DFT results

PBEsol on HSE06 geometries predicts that Si on Al's site next to interstitial H in alpha-Al2O3 (R-3c) (charge +1, spin 1/2, about C1 symmetry, nucleus: H with 2 Al at 1.91 to 1.96 Å and 6 O at 2.01 to 2.06 Å, part of the defect and with the most spin) (remark: this charge is never the stable one) has an isotropic component of the ¹H hyperfine tensor of 1274 MHz, a T(¹H) (A∥ = A$_{iso}$ + 2T) of 8.08 MHz and a ∫(ρ↑ − ρ↓) dV over the atom's Voronoi cell of 0.612 electrons. hybrid DFT (HSE06) predicts that a pair made of a H interstitial and a N vacancy (H$_\text{i}$–V$_\text{N}$) in sinoite (Si$_{2}$N$_{2}$O) (charge +1, spin 1/2, about C1 symmetry, nucleus: H with 1 Si at 1.55 Å, part of the defect, 2.35 Å from the atom with the most spin) (remark: this charge is never the stable one) has an isotropic component of the ¹H hyperfine tensor of 93.4 MHz, a T(¹H) (A∥ = A$_{iso}$ + 2T) of 21.5 MHz, a ∫(ρ↑ − ρ↓) dV over the atom's Voronoi cell of 0.207 electrons, a N$_{s}$↑ − N$_{s}$↓ in the atom's PAW sphere of 0.024 electrons and a N$_{p}$↑ − N$_{p}$↓ in the atom's PAW sphere of 0.011 electrons. DD-PBE0 on HSE06 geometries gives N on C's site next to interstitial H in 4H-SiC (P63mc) (4H polytype, charge +1, spin 1/2, on the quasi-cubic site of C, about Cs symmetry, nucleus: H with 3 Si at 1.92 to 2.00 Å and 3 C at 2.06 to 2.12 Å, part of the defect and with the most spin) (remark: this charge is never the stable one) an isotropic component of the ¹H hyperfine tensor of 959 MHz, a T(¹H) (A∥ = A$_{iso}$ + 2T) of 2.46 MHz and a ∫(ρ↑ − ρ↓) dV over the atom's Voronoi cell of 0.442 electrons. r2SCAN on HSE06 geometries gives a pair made of a H interstitial and a N substitutional on O (H$_\text{i}$–N$_\text{O}$) in monoclinic ZrO$_{2}$ (charge +1, spin 1/2, on the O site with 3 Zr at a mean 2.09 Å, about C1 symmetry, nucleus: H with 1 N at 1.03 Å and 2 Zr at 2.38 to 2.45 Å, part of the defect, 1.03 Å from the atom with the most spin) (remark: this charge is never the stable one) an isotropic component of the ¹H hyperfine tensor of -46.0 MHz, a T(¹H) (A∥ = A$_{iso}$ + 2T) of 25.6 MHz and a ∫(ρ↑ − ρ↓) dV over the atom's Voronoi cell of 0.039 electrons.